perovskite SrTiO$_{3}$ with 1 Ti replaced by Zr in a supercell of 4 formula units, (110) epilayer with +2% biaxial strain, sp. gr. P1 | r2SCAN+rVV10 (remark: not checked against measurements; for one orientation of the dopants) | strain energy with respect to the stress-free structure 39.5 meV per formula unit | in-plane stress (σ$_{xx}$ + σ$_{yy}$)/2 (tensile positive) 5.2 GPa
perovskite SrTiO$_{3}$ with 4 Sr replaced by Ca in a supercell of 8 formula units, one special quasirandom structure, (110) epitaxial film, biaxial misfit strain +2%, P1 | PBEsol (remark: not checked against measurements; the perovskite cell's tilts and polarity may come from its cation order; for one orientation of the dopants) | strain energy with respect to the stress-free structure 54.6 meV per formula unit
(Al, Ta) co-doped rutile TiO$_{2}$ with 1 Al and 1 Ta on Ti sites in 8 formula units, (001) epilayer, -2% biaxial strain, most stable atomic arrangement identified, sp. gr. Cm | PBEsol (remark: not checked against measurements) | strain energy with respect to the stress-free structure 28.6 meV per formula unit | in-plane stress (σ$_{xx}$ + σ$_{yy}$)/2 (tensile positive) -7.6 GPa
perovskite SrSnO3, (001) film at +3% biaxial strain, space group Pnma | LDA (remark: not checked against measurements) | strain energy with respect to the stress-free structure 100.0 meV per formula unit | in-plane stress (σ$_{xx}$ + σ$_{yy}$)/2 (tensile positive) 8.2 GPa